Simulation summary

r2SCAN+rVV10 predicts that trigonal CsLiReBr6 (P-31c) has an energy above hull (E_hull) of 80 meV atom⁻¹, a cohesive energy of 3.21 eV/atom, a ρ_calc of 4.22 g/cm3 and a formation enthalpy with spin-orbit coupling of -1.060 eV/atom.